Compound, Space group, Case, Theory, Result
ordered MoS1.5Te0.5, P3m1, "+1% uniaxial deformation along [11-20], cell otherwise fixed", rVV10, strain energy Es 1.113 meV per atom; σ_uniaxial (tensile > 0) 1.730 GPa
W4Mo3, Fmm2, -1% biaxial strain in the (001) plane, PET-OMAD-S (machine-learned potential), strain energy Es 4.252 meV per atom; ⟨σ∥⟩ (tension positive) -4.461 GPa
GaIn3Te2Se2, F222, "+2% uniaxial deformation along [001], cell otherwise fixed", DFT-PBEsol, strain energy Es 1.194 meV per atom; σ_uniaxial (tensile > 0) 0.902 GPa
NbTaAsP, Pmm2, under biaxial strain of -0.75% in the (001) plane, DFT-r2SCAN, strain energy Es 2.349 meV per atom; ⟨σ∥⟩ (tension positive) -2.831 GPa
In3Ag3Ni4, P2/m, under biaxial strain of +1.5% in the (100) plane, MACE-MPA-0 (machine-learned potential), strain energy Es 3.980 meV per atom; ⟨σ∥⟩ (tension positive) 2.386 GPa
NbRuO4, Cmmm, under biaxial strain of +2.4% in the (100) plane, PET-OMat-S (machine-learned potential), strain energy Es 20.38 meV per atom; ⟨σ∥⟩ (tension positive) 11.29 GPa
yttrium orthoaluminate (YAlO3), R32, "ε_[0001] = -1%, uniaxial", DFT-PBEsol, strain energy Es 0.651 meV per atom; σ_uniaxial (tensile > 0) -1.657 GPa
MnFe3, Pm-3m, +1.5% biaxial strain in the (001) plane, MACE-MPA-0 (machine-learned potential), strain energy Es 2.781 meV per atom; ⟨σ∥⟩ (tension positive) 2.585 GPa